{"compound": "iron(II,III) oxide", "space_group": "Fd-3m, No. 227", "system": "ε_biax = -1.6% in the (110) plane", "method": "PET-OMat-S (machine-learned potential)", "remark": "not the ground state", "E_strain [meV/atom]": 4.836, "mean in-plane stress σ∥ (positive = tensile) [GPa]": -3.942}
{"compound": "Ta3Zr3Sb2", "space_group": "Pmm2, No. 25", "method": "PET-OMat-S (machine-learned potential)", "E_form [eV per atom]": -0.20}